DFT results

formula  symmetry  case  theory  result
Na₂AuP  C2/c  -  r2SCAN meta-GGA  phonon thermal conductivity κ_ph in the direction where it is highest, from the Boltzmann equation with r2SCAN at 300 K 2.69 W/m-K
ZrMo₂O₈  C2/m  -  r²SCAN+rVV10  phonon thermal conductivity κ_ph in the direction where it is highest, from the Boltzmann equation with r2SCAN at 300 K 2.76 W/m-K
Al2SnO5  P2/m  temperature: 300, grain: 1  r2SCAN meta-GGA  phonon thermal conductivity κ_ph in the direction where it is highest, from the Boltzmann equation with r2SCAN at 300 K 40.38 W/m-K; lattice contribution to the thermal conductivity at 300 K (directional average, single isotope per element, r2SCAN + BTE) 26.03 W/m-K; fractional four-phonon contribution to the inverse lifetime of heat-carrying phonons at 300 K from Boltzmann transport theory at the r2SCAN level 14.0 %; κ-weighted median phonon MFP (r2SCAN, BTE, 300 K) 71.6 nm; lattice thermal conductivity κ_a at 300 K from r2SCAN BTE calculations 20.59 W/m-K; κ_ph(300 K) parallel to b from the Peierls–Boltzmann equation at the r²SCAN level 40.38 W/m-K
Cu₃Mg₂SbO₆  R3̄c  -  r2SCAN meta-GGA  phonon thermal conductivity κ_ph in the direction where it is highest, from the Boltzmann equation with r2SCAN at 300 K 17.67 W/m-K; r2SCAN-calculated κ_ph/CLTE at T = 300 K 2.22 MW/m
CdBe₄Te₅  I4̄m2  temperature: 300  r²SCAN+rVV10  phonon thermal conductivity κ_ph in the direction where it is highest, from the Boltzmann equation with r2SCAN at 300 K 13.76 W/m-K; lattice contribution to the thermal conductivity at 300 K (directional average, single isotope per element, r2SCAN + BTE) 11.97 W/m-K; fractional four-phonon contribution to the inverse lifetime of heat-carrying phonons at 300 K from Boltzmann transport theory at the r2SCAN level 10.8 %; κ-weighted median phonon MFP (r2SCAN, BTE, 300 K) 53.8 nm; lattice thermal conductivity κ_a at 300 K from r2SCAN BTE calculations 13.76 W/m-K; κ_ph(300 K) parallel to b from the Peierls–Boltzmann equation at the r²SCAN level 13.76 W/m-K
BiScO₃  R3c  -  r2SCAN meta-GGA  phonon thermal conductivity κ_ph in the direction where it is highest, from the Boltzmann equation with r2SCAN at 300 K 3.50 W/m-K
ZrSnO₄  Pmmm  temperature: 300, grain: 20  r2SCAN meta-GGA  phonon thermal conductivity κ_ph in the direction where it is highest, from the Boltzmann equation with r2SCAN at 300 K 31.03 W/m-K; lattice contribution to the thermal conductivity at 300 K (directional average, single isotope per element, r2SCAN + BTE) 24.83 W/m-K; fractional four-phonon contribution to the inverse lifetime of heat-carrying phonons at 300 K from Boltzmann transport theory at the r2SCAN level 5.9 %; κ-weighted median phonon MFP (r2SCAN, BTE, 300 K) 47.1 nm; lattice thermal conductivity κ_a at 300 K from r2SCAN BTE calculations 20.62 W/m-K; κ_ph(300 K) parallel to b from the Peierls–Boltzmann equation at the r²SCAN level 20.86 W/m-K
PdPtS₂  P4₂/m  temperature: 300  r2SCAN meta-GGA  phonon thermal conductivity κ_ph in the direction where it is highest, from the Boltzmann equation with r2SCAN at 300 K 23.12 W/m-K; lattice contribution to the thermal conductivity at 300 K (directional average, single isotope per element, r2SCAN + BTE) 24.78 W/m-K; fractional four-phonon contribution to the inverse lifetime of heat-carrying phonons at 300 K from Boltzmann transport theory at the r2SCAN level 13.0 %; κ-weighted median phonon MFP (r2SCAN, BTE, 300 K) 163.3 nm; lattice thermal conductivity κ_a at 300 K from r2SCAN BTE calculations 22.46 W/m-K; κ_ph(300 K) parallel to b from the Peierls–Boltzmann equation at the r²SCAN level 22.46 W/m-K